Calculated properties

lone Si ad-atom on Ru(10-10) | PBEsol | minimum adatom–Ru distance in the ground-state adsorption geometry: 2.43 Å | vertical distance above the outermost atom of the clean surface, at the minimum-energy site: 1.31 Å | Bader charge at the lowest-energy site: 0.36 e | size of the adatom's Hirshfeld spin moment at its lowest-energy binding site: 0.00 μB
amorphous multicomponent oxide with In, Ga and Zn cations in a mole ratio of 3:1:1, In atom (bonded to 5 O; 3.97 Å from the defect) at an O vacancy with one H 2.8 Å away (charge -1; as H on metal; the missing O was bonded to 3 In and 1 Ga; the metals nearest to the vacant site are Ga at 1.4 Å, In at 2.0 Å, In at 2.5 Å, In at 3.6 Å and Ga at 3.9 Å) | LAK on r2SCAN geometries (remark: such values missed their lab check, which had only other elements; a learned potential made the glass; metals trap two of the electrons, and in HSE06 such forms are almost never as stable as charge +1) | ¹¹⁵In nuclear quadrupole coupling constant (C_Q): 152 MHz
bare W(110), band of the C-O stretch of CO bonded to Mo (the 2nd highest in wavenumber of 3 such; one mode per cell) at the reacting site after the step Mo(CO)6 → Mo(CO)5* + CO*, 1.1 nm² cell | PBEsol (remark: such values missed their lab check in r2SCAN+rVV10; the product may have lower forms) | harmonic wavenumber: 2024 cm⁻¹
4H-carborundum, nearest-neighbor F_C–C_Si pair, on the hexagonal site of Si and the quasi-cubic site of C, and after taking an electron on the hexagonal site of C and the hexagonal site of Si, net spin 1 μB at charge -2 and 0 μB at charge -3, in a metastable form at charge -3 | HSE06 (remark: one charge is never the lowest (negative U)) | ΔQ (-2/-3): 1.49 amu^½ Å | maximum ionic displacement between the -2 and -3 charge states: 0.27 Å
B at the Σ27 (115)[1-10] symmetric tilt grain boundary of fcc Cu, interstitial, 1.0 solute atoms per nm² | r2SCAN + Landauer transport (remark: this method missed its lab check on pure metals' clean boundaries; may depend on the cell's size; may not be converged; the boundary changed form in its last relaxation) | ΔRA relative to the clean boundary: 0.066 fΩ m² | specific resistance: 0.188 fΩ m² | mean probability of electron backscattering at the interface: 17.5 % | Landauer conductance divided by cross-sectional area: 0.9315 ×10¹⁵ S/m²
InP(110) (clean surface), F atom (in F5W; bonded to W; F-W 1.90 Å; one of 4 alike) of the adsorbed product of the step WF6 → WF5* + F*, coverage 0.68 per nm² | r2SCAN+rVV10 (remark: the product may have lower forms) | vertical position with respect to the top non-H surface atom prior to adsorption: 0.8 Å
clean Ir(100) surface after uptake of 13.6 N atoms/nm², 1.18 nm² cell | r2SCAN+rVV10 (remark: a rebuilt layer, which a real surface needn't reach; from a provisional projection) | pre-modification mean ICOHP of the Ir-Ir back bonds that survive, at surface Ir that becomes bonded to 2 added N: -1.56 eV | average back-bond ICOHP to Ir after surface modification (unbroken bonds, surface Ir with 2 added N): -1.28 eV
diamond cubic elemental silicon, nearest-neighbor S_Si–Au_Si pair, charge 0, spin 1/2, about Cs symmetry, nucleus: Si with 4 Si at 2.36 to 2.37 Å, 5.91 Å from the atom with the most spin, mean of 2 alike | HSE06 (remark: the isotropic part lacks core polarization) | ²⁹Si isotropic hyperfine coupling constant: -32.2 MHz | ²⁹Si dipolar hyperfine coupling T (A∥ = a_iso + 2T): -4.44 MHz